DFT results

When the a-Zr0.7Mg0.3O1.7/GaN interface is calculated with r²SCAN (remark: a learned potential made the glass), the density ρ of the insulating film is 4.769 g/cc and the electronic contribution to the insulator's dielectric constant is 4.091.
We ran r2SCAN+rVV10 on orthorhombic ZrSi(010) grown on cubic FeCo(110) and found that its work of separation is 3.86 J/m², its smallest cross-interface atomic separation is 2.25 Å and its contact potential across the interface is -0.46 eV.
When amorphous SiO2/largely crystalline HfO2 with an oxide layer of 75% Ba and 25% Eu is calculated with r²SCAN (remark: a learned potential made the glass), the change in threshold voltage is -1.198 V, the added stack thickness Δt is 3.008 Å and the excess energy per cation over the crystalline oxide is -1.212 eV.
We ran r2SCAN+rVV10 on tetragonal TeO2(101) grown on fcc Pd(110) (remark: this method missed its lab check) and found that its static ε_zz of the film (z along the normal) is 22.5.
When cubic Nb3Pt(111) grown on rhombohedral Bi2Se3(0001) is calculated with r2SCAN+rVV10 (remark: this method failed a lab check: work of separation), the work of separation is 2.88 J/m².
When the trigonal Si3N4(10-10)/trigonal SrMg2Bi2(10-11) heterojunction is calculated with r2SCAN+rVV10 with HSE06 band edges, the valence band discontinuity ΔE_v (positive if higher in Si3N4) is -2.83 eV and the conduction band discontinuity ΔE_c (positive if higher in Si3N4) is 2.75 eV.
When the tetragonal LiOH(001)/tetragonal HfO2(001) heterojunction is calculated with r2SCAN+rVV10 with HSE06 band edges, the valence band discontinuity ΔE_v (positive if higher in LiOH) is -0.52 eV and the conduction band discontinuity ΔE_c (positive if higher in LiOH) is -0.64 eV.
We ran r2SCAN+rVV10 on P42/mnm SnO2(110) on F-43m BeS(110) and found that its work of separation is 0.65 J/m², its smallest cross-interface atomic separation is 1.59 Å and its potential step due to the interface dipole is -0.01 eV.
When a fcc Pt(111)/ferroelectric orthorhombic ZrO2(110) Schottky contact is calculated with r2SCAN+rVV10 with HSE06 band edges (remark: this method failed a lab check: a barrier's change between two metals on one substrate), the E_c − E_F at the interface is 2.73 eV and the E_F − E_v at the interface is 2.77 eV.
We ran a dielectric-dependent hybrid+SOC on the β-(Al0.625Ga0.375)2O3/β-AlGaO3 heterojunction on a (010) β-(Al0.625Ga0.375)2O3 substrate and found that its conduction band discontinuity ΔE_c (positive if higher in β-AlGaO3) is -0.213 eV, its calculated band gap E_g of β-(Al0.625Ga0.375)2O3 is 6.737 eV and its calculated band gap E_g of β-AlGaO3 is 6.453 eV.
We ran r2SCAN+rVV10 on CuZn(110) on W-ended W2B(001) (CuAl2 structure) and found that its work of separation is 3.94 J/m², its metal–substrate work of adhesion W_a (not exceeding 2σ_metal) is 3.23 J/m², its contact angle is 0 ° and its interfacial distance is 2.22 Å.
When the a-Ba0.5Si0.5O1.29N0.14/GaN interface is calculated with r2SCAN with hybrid band edges (remark: a learned potential made the glass; this method failed a lab check: barrier for electrons), the electron barrier height is 2.433 eV.
When the Sr0.5Pb0.5HfO3/BaZr0.25Ti0.75O3 heterojunction on a (001) Sr0.5Pb0.5HfO3 substrate is calculated with a dielectric-dependent hybrid+SOC (remark: this method failed a lab check: barrier for electrons), the conduction band discontinuity ΔE_c (positive if higher in BaZr0.25Ti0.75O3) is -1.441 eV.
When hexagonal AuSn(10-10) grown on tetragonal AgInS2(110) is calculated with r2SCAN+rVV10 (remark: this method failed a lab check: work of separation), the work of separation is 1.06 J/m².
When antiperovskite Ti3InN(100) grown on tetragonal SnO(001) is calculated with r2SCAN+rVV10 (remark: this method failed a lab check: work of separation), the work of separation is 0.98 J/m².
We ran r2SCAN with HSE06 band edges on the InGaP2(110)/Bi interface (remark: this method failed a lab check: a barrier's change between two contacts on one III–V crystal; this method failed a lab check: a barrier's change between two nitrides or other such compounds on Si or Ge) and found that its E_c − E_F at the interface is 0.87 eV and its E_F − E_v at the interface is 0.86 eV.
When the Si(111)/NiGe interface is calculated with r²SCAN, the interfacial energy is 0.43 J/m².
When Fd-3m PrMg2(111) on R-3 MgPSe3(0001) is calculated with r2SCAN+rVV10 with HSE06 band edges (remark: this method failed a lab check: a barrier's change between two metals on one substrate; 4f levels left out), the E_c − E_F at the interface is 1.09 eV and the E_F − E_v at the interface is 1.91 eV.
We ran r2SCAN+rVV10 with HSE06 band edges on the monoclinic TiS3(001)/SiC(110) (F-43m) heterojunction and found that its valence band discontinuity ΔE_v (positive if higher in TiS3) is 0.91 eV and its conduction band discontinuity ΔE_c (positive if higher in TiS3) is -0.23 eV.
When the cubic RuSi(100)/hexagonal GaN(10-10) heterojunction is calculated with r2SCAN+rVV10 with HSE06 band edges, the valence band discontinuity ΔE_v (positive if higher in RuSi) is 1.48 eV and the conduction band discontinuity ΔE_c (positive if higher in RuSi) is -1.03 eV.
When the hexagonal MoTe2(0001)/rhombohedral KPrO2(0001) heterojunction is calculated with r2SCAN+rVV10 with HSE06 band edges (remark: 4f levels left out), the valence band discontinuity ΔE_v (positive if higher in MoTe2) is -0.25 eV and the conduction band discontinuity ΔE_c (positive if higher in MoTe2) is -4.06 eV.
We ran r²SCAN on an a-SiO2/largely crystalline HfO2 stack with a dipole layer of 50% Mg/50% Nb oxide (remark: a learned potential made the glass) and found that its change in threshold voltage is -0.062 V, its added stack thickness Δt is 2.393 Å and its excess energy per cation over the crystalline oxide is 0.043 eV.
We ran HSE06 with r2SCAN's spin-orbit shift on a MoSeS/ZrSeS van der Waals heterostructure and found that its calculated band gap E_g of ZrSeS is 1.376 eV and its calculated band gap E_g of MoSeS is 1.938 eV.
We ran r2SCAN+rVV10 with HSE06 band edges on a cubic ZrRh3(110)/monoclinic Cu2SnS3(010) Schottky contact (remark: this method failed a lab check: a barrier's change between two metals on one substrate) and found that its E_c − E_F at the interface is -0.06 eV and its E_F − E_v at the interface is 0.66 eV.